First-principles data

When Pd13S2 (No. 2) is calculated with r2SCAN+rVV10, the magnetic moment is 0.00 Bohr magnetons per atom.

We ran r2SCAN+rVV10 on the (100) surface of Ba2La2Se5 (Cmce) and found that its ionization potential (IP) is 2.86 eV.

We ran DD-RSH-CAM on beryllia (No. 223) and found that its theoretical DD-RSH-CAM minimum direct gap minus fundamental gap is 0.00 eV.

When YZr4N4 (No. 12) (slab: large) is calculated with r2SCAN meta-GGA (remark: +1.54 eV on another face), the E_ads(H) − E_ads(OH) (r²SCAN) is 1.09 eV.

We ran G0W0 from r2SCAN (with r2SCAN's spin-orbit coupling added) on Mg3In2Se6 (R3) and found that its theoretical direct QP gap (G₀W₀+SOC) is 2.56 eV and its smallest vertical gap minus band gap by single-shot GW including spin-orbit effects is 0.00 eV.

We ran r2SCAN meta-GGA on interstitial S in IrSi64 (R-3m) (remark: with the framework broken) and found that its single-atom sulfur binding energy in the host is -0.91 eV.

When Mg2InPN4 (Pc) is calculated with HSE06 hybrid DFT, the theoretical energy band gap is 3.55 eV.

We ran r2SCAN meta-GGA on Pt6Cu5In (P2/m) and found that its crystal density is 15.71 g/cm^3, its formation energy ΔEcp relative to the most competing phases is 19 meV/atom, its crystal binding energy relative to isolated atoms is 4.91 eV per atom and its electronic DOS g(EF) is 0.41 per eV per atom.

When Hg5Te4S (No. 160) is calculated with r2SCAN+rVV10, the formation enthalpy is -0.14 eV per atom.

We ran r2SCAN meta-GGA on the (10-10) surface of Sc5MgGa3 (No. 193) (remark: on the ScMgGa side of (10−10), O next to Mg and Sc, H to Ga and Sc) and found that its r²SCAN barrier height ΔE‡ for dissociating adsorbed H2O is 0.17 eV, its adsorption energy ΔE_ads of H2O dissociated into neighboring fragments, calculated with r2SCAN is -3.18 eV and its r2SCAN transition-state energy for H2O dissociation is -0.809 eV.

We ran DFT-LDA on KAu2Cd3 (No. 12) and found that its atomic volume is 24.3 Å³ per atom.

When La11Y12SbO24(O2)12 (No. 8) is calculated with HSE06 hybrid DFT, the theoretical energy band gap is 4.50 eV.

When BiSb3Te3 (No. 166) is calculated with r2SCAN+rVV10, the atomic volume is 32.9 Å³ per atom.

When Mg2CdZnO4 (No. 121) is calculated with HSE06 hybrid DFT, the theoretical direct band gap is 2.99 eV.

We ran r2SCAN+rVV10 on Ge4SbTe5 (Immm) and found that its magnetic moment is 0.00 Bohr magnetons per atom.

We ran r2SCAN meta-GGA on Lu2ZrO5 (No. 15) and found that its Wulff-averaged surface energy is 1.34 J/m2, its surface area fraction of the dominant form on the equilibrium crystal shape is 36 %, its flatness of the minimum-surface-energy crystal shape is 1.15, its equilibrium crystal shape (ECS) elongation is 1, its Wulff shape sphericity Ψ is 0.914 and its ΔEf (5 nm particle) is -3.614 eV per atom.

We ran HSE06 hybrid DFT on PbNiIO6 (No. 149) and found that its atomic volume is 13.6 Å³ per atom.

When InAl2P3 (Cc) is calculated with HSE06 hybrid DFT, the formation enthalpy is -0.60 eV per atom.

When La4Rh2Br3 (No. 164) is calculated with optB86b-vdW, the crystal density is 6.17 g/cm^3, the formation energy ΔEcp relative to the most competing phases is 34 meV/atom and the electronic DOS g(EF) is 0.59 per eV per atom.

When YCrOSe2 (No. 12) is calculated with HSE06 hybrid DFT, the theoretical direct band gap is 1.16 eV.

We ran DFT (PBEsol) on W3Mo (No. 225) and found that its G-modulus is 147 GPa and its modulus of elasticity in tension is 382 GPa.

We ran the study of a defect (r2SCAN, against HSE06's band edges) on iron incorporated on the zirconium sublattice in polar orthorhombic zirconium dioxide and found that its defect formation energy E_f (EF at midgap, most favorable chemical potentials) is 0.71 eV.

We ran r2SCAN meta-GGA on the (1 0 1) surface of HoMgNi (No. 63) (no spin) and found that its E_vac − EF is 3.63 eV.

When Ti2WB2 (No. 127) (no spin) is calculated with r2SCAN meta-GGA, the crystal density is 8.71 g/cm^3, the crystal binding energy relative to isolated atoms is 6.63 eV per atom and the electronic DOS g(EF) is 0.43 per eV per atom.